Simulation summary

With revM06, we obtain for tungsten replacing titanium (W_Ti) in tetragonal barium metatitanate (substituted fraction x = 1/8) (remark: doubtful) a net μ_spin per cell of 0.500 Bohr magnetons and a largest on-site spin moment of 0.144 Bohr magnetons.

With evGW@r²SCAN, we obtain for RuSbS (space group P2_1, no. 4) a calculated energy gap of 1.51 eV.